DFT results

According to r2SCAN+U, the (010) surface of lithium molybdenum oxide Li₄MoO₅ (space group P1̄) (remark: may be polar) has a surface energy per unit area of 0.95 J m⁻². According to r2SCAN, the (101̄) surface of nickel iridium phosphide NiIrP₆ (space group C2/m) has a surface energy per unit area of 1.15 J m⁻². At the PBEsol level, the (110) surface of intermetallic Li₂NiGa (space group F4̄3m) (no spin) shows a surface energy per unit area of 1.11 J m⁻². According to r2SCAN, the (112) surface of CdF₂S₂Sr₂ (space group P4₂/nmc) has a surface energy per unit area of 0.67 J m⁻². At the r2SCAN level, the (110) surface of Cs₄F₉H₃La₂Na₂ (space group Pm3̄m) (remark: may be polar) shows a surface energy per unit area of 0.87 J m⁻². According to r2SCAN, the (10-11) surface of LiBaP (space group P63/mmc) has a surface energy per unit area of 0.60 J m⁻². According to r2SCAN+rVV10, the (130) surface of BeF2 (space group C2/m) has a surface energy per unit area of 0.51 J m⁻². According to r2SCAN+rVV10, the (112̄0) surface of K₂H(CN) (space group R3m) has a surface energy per unit area of 0.28 J m⁻². According to r2SCAN, the (110) surface of CdZn4O5 (space group Pna21) has a surface energy per unit area of 1.07 J m⁻². According to r2SCAN, the (10-11) surface of Ba3Sc2Te2O12 (space group P-6m2) (remark: may be polar) has a surface energy per unit area of 1.02 J m⁻². At the r2SCAN level, the (211) surface of aluminum hafnium oxide Al₂Hf₂O₇ (space group Fd3̄m) (remark: perhaps lowered by a distortion) shows a surface energy per unit area of 1.42 J m⁻². At the r2SCAN level, the (102) surface of ordered ZnGe₀.₅Si₀.₅As₂ (space group I4̄) shows a surface energy per unit area of 0.78 J m⁻². According to r2SCAN, the (0001) surface of ClCu₂HLa₄PtSi₃ (space group R3m) has a surface energy per unit area of 0.21 J m⁻². According to r2SCAN+rVV10, the (110) surface of thallium tungsten oxide Tl₂WO₄ (space group C2) has a surface energy per unit area of 0.31 J m⁻². At the r2SCAN+rVV10 level, the (001) surface of copper tungsten selenide Cu₂WSe₄ (space group I4̄2m) shows a surface energy per unit area of 0.17 J m⁻². According to r2SCAN, the (110) surface of rutile O₂Ti (space group P4₂/mnm) has a surface energy per unit area of 0.79 J m⁻². Experimentally, O2Ti (rutile, P42/mnm) has a mean surface energy of 2.2 J/m² (calorimetry). At the r2SCAN+rVV10 level, the (110) surface of scandium oxide Sc₂₀O₁₉ (space group I4/m) shows a surface energy per unit area of 1.59 J m⁻². According to r2SCAN, the (001) surface of RbAg7Bi8F32 (space group P4/mmm) has a surface energy per unit area of 0.49 J m⁻². According to r2SCAN, the (101) surface of cobalt platinum phosphide CoPtP (space group Pnma) (no spin) has a surface energy per unit area of 1.54 J m⁻². According to r2SCAN+rVV10, the (110) surface of Li2CuI3 (space group Cmc21) has a surface energy per unit area of 0.22 J m⁻². According to r2SCAN+rVV10, the (210) surface of cadmium indium sulfide CdIn₂S₄ (space group Fd3̄m) has a surface energy per unit area of 0.75 J m⁻². According to r2SCAN, the (001) surface of cobalt aluminum germanide Co₆AlGe (space group P4/mmm) has a surface energy per unit area of 2.26 J m⁻². According to r2SCAN+rVV10, the (112̄0) surface of RbSSeY (space group R3m) has a surface energy per unit area of 0.75 J m⁻². At the r2SCAN level, the (010) surface of titanium beryllium silicide TiBeSi (space group Pnma) shows a surface energy per unit area of 2.26 J m⁻². According to r2SCAN, the (0001) surface of Ru3B2 (space group P63/mmc) has a surface energy per unit area of 2.58 J m⁻². According to r2SCAN, the (105) surface of SrRh2Ge2 (space group I4/mmm) has a surface energy per unit area of 1.14 J m⁻². At the r2SCAN+rVV10 level, the (010) surface of AlBeCuHgTe₄ (space group P222₁) shows a surface energy per unit area of 0.46 J m⁻². At the r2SCAN level, the (10-10) surface of Mg2WMoN4 (space group P-6m2) (remark: may be polar) shows a surface energy per unit area of 2.71 J m⁻². According to r2SCAN, the (100) surface of zirconium palladium germanide Zr₅PdGe₂ (space group Cmcm) has a surface energy per unit area of 1.65 J m⁻². At the r2SCAN level, the (101̄0) surface of intermetallic ZrSn₂ (space group P6₂22) shows a surface energy per unit area of 1.17 J m⁻². According to r2SCAN+rVV10, the (011) surface of AgKMgO₄Sn (space group P2₁/c) has a surface energy per unit area of 1.05 J m⁻². At the r2SCAN level, the (011̄2) surface of tantalum gallium carbide Ta₄Ga₂C₃ (space group P3̄m1) shows a surface energy per unit area of 1.76 J m⁻².